Calculated properties

* HF* → F* + H* on tetragonal MoSi₂(112), Si termination, F precoverage 16.9 nm⁻², 1.24 nm² cell: rev-vdW-DF2 (remark: the layer has a lower arrangement that the search missed; the barrier may be too high, as the path starts above the reactants' lowest state; the surface itself rearranges; the layer rearranges into a higher form than its reference, and a lower one may exist; may include a further rebuilding of the surface) F-H distance in the transition state (breaking bond) 1.15 Å, magnitude of the transition state's imaginary frequency (rigid slab) 821 cm-1, net Bader charge on the adsorbate in the transition state -0.38 e, zero-point correction to the forward barrier -0.12 eV